Computed values

Task: estimate the HISS result for interstitial O near the interface of amorphous Al2O3 on amorphous InGaZn4O7 (4.4 Å into the amorphous Al2O3 from interface 1, bonded to 3 Al at charge +2, bonded to 4 Al at charge -2) (remark: one site in one model; a metastable level in HSE06; the same calculation in HSE06 missed its lab check).
Answer: ε(-1/-2) − E_VBM, a-InGaZn4O7 1.08 eV